DFT results

## SiO2 (amorphous, F coverage 4.1 nm⁻²), etch step (*O)3SiF + COF2(g) → (*O)2SiF2 + *OCOF (COF2 breaking the Si-O back bond), attack on the 1.64 Å bond of the Si with pre-reaction bonds to F (1.56 Å) and O (1.61, 1.62, 1.64 Å), in a cell of 1.45 nm²
HSE06-D3(BJ)//r²SCAN+rVV10 results
remark: not checked against measurements; one patch of a glass that a learned potential made; one site of one small amorphous model; the surface is metastable, as it has a lower form
E_ads of the reactant (negative if bound): -0.29 eV
reaction energy from separated reactants to product: -1.62 eV